DFT results

When the gas-phase silylation SiH3N(CH3)2 + SiHCl3 → CH3N(CH3)SiH2SiCl3 + H2 is calculated with transition-state theory with Eckart tunneling on r2SCAN-D4//ωB97X-D3(BJ) (remark: not checked against measurements), the log10 of the rate constant in cm³ molecule⁻¹ s⁻¹ (100 °C, high-pressure limit) is -41.1, the log10 of the rate constant in cm³ molecule⁻¹ s⁻¹ (200 °C, high-pressure limit) is -35.7, the log10 of the rate constant in cm³ molecule⁻¹ s⁻¹ (300 °C, high-pressure limit) is -32.2 and the log10 of the rate constant in cm³ molecule⁻¹ s⁻¹ (400 °C, high-pressure limit) is -29.7.